Computed values

According to r2SCAN, C1 Ga2 Sc6 in Fm-3m, cubic (on the lattice of Sc6Ga2O) (remark: doubtful: the average over energy may be far from the value at the Fermi level itself, and can even change the other way) has a density of electronic states g(E) within roughly 0.2 eV on either side of the Fermi level of 0.816 states/eV per atom.
At the r²SCAN+rVV10 level, 3R-niobium diselenide in R3m, rhombohedral shows a density of electronic states g(E) within roughly 0.2 eV on either side of the Fermi level of 0.920 states/eV per atom and a mean Fermi velocity ⟨v<sub>F</sub>⟩ of 2.336 10⁵ m/s.
At the HSE06 level, N1 P1 S2 Y4 in P2/m, monoclinic shows a density of electronic states g(E) within roughly 0.2 eV on either side of the Fermi level of 0.255 states/eV per atom.
At the r2SCAN level, Ru3Al5 in Cmm2 shows a density of electronic states g(E) within roughly 0.2 eV on either side of the Fermi level of 0.276 states/eV per atom.
According to PBEsol, Pd1 Pt1 Si4 in P4/mmm, tetragonal (at 5 GPa) has a density of electronic states g(E) within roughly 0.2 eV on either side of the Fermi level of 0.321 states/eV per atom.
According to HSE06, Sn1 V1 in P2<sub>1</sub>3, cubic has a density of electronic states g(E) within roughly 0.2 eV on either side of the Fermi level of 0.432 states/eV per atom.
According to sX-LDA, N1 Sc1 Y2 Zn1 in P4/mmm, tetragonal has a density of electronic states g(E) within roughly 0.2 eV on either side of the Fermi level of 0.573 states/eV per atom.
According to r2SCAN, F1 O2 Pd1 in C222<sub>1</sub>, orthorhombic (on the lattice of NiO2F) has a density of electronic states g(E) within roughly 0.2 eV on either side of the Fermi level of 0.364 states/eV per atom.
At the r²SCAN+rVV10 level, Pt1 Te1 in R-3m, rhombohedral (-0.8% biaxial strain in the (0001) plane) shows a density of electronic states g(E) within roughly 0.2 eV on either side of the Fermi level of 0.438 states/eV per atom and a mean Fermi velocity ⟨v<sub>F</sub>⟩ of 8.349 10⁵ m/s.
At the HSE06 level, Al4 Cu1 Nb1 Ti2 in Pmmm, orthorhombic shows a density of electronic states g(E) within roughly 0.2 eV on either side of the Fermi level of 0.308 states/eV per atom.
According to HISS, Ag3 Mg5 in Cmmm, orthorhombic has a density of electronic states g(E) within roughly 0.2 eV on either side of the Fermi level of 0.246 states/eV per atom.
At the HSE06 level, Ag1 Sn2 in Fm-3m, cubic (remark: doubtful) shows a density of electronic states g(E) within roughly 0.2 eV on either side of the Fermi level of 0.496 states/eV per atom and a mean Fermi velocity ⟨v<sub>F</sub>⟩ of 11.38 10⁵ m/s.
At the LDA level, Ir2CoNi in C2/m (+1.5% uniaxial strain along [100], other dimensions held) shows a density of electronic states g(E) within roughly 0.2 eV on either side of the Fermi level of 1.531 states/eV per atom, a mean Fermi velocity ⟨v<sub>F</sub>⟩ of 3.022 10⁵ m/s, a spin polarization near the Fermi level of -10.22 % and a highest spin magnetic moment among all atomic sites of 1.448 μB.
At the rev-vdW-DF2 level, Ag1 Cd1 in P4/nmm, tetragonal shows a density of electronic states g(E) within roughly 0.2 eV on either side of the Fermi level of 0.260 states/eV per atom and a mean Fermi velocity ⟨v<sub>F</sub>⟩ of 12.74 10⁵ m/s.
At the LDA level, Ta3Ru in Pm-3n shows a density of electronic states g(E) within roughly 0.2 eV on either side of the Fermi level of 0.632 states/eV per atom.
At the r2SCAN level, ordered HgS<sub>0.2</sub>Se<sub>0.8</sub> in I4/mmm, tetragonal shows a density of electronic states g(E) within roughly 0.2 eV on either side of the Fermi level of 0.465 states/eV per atom.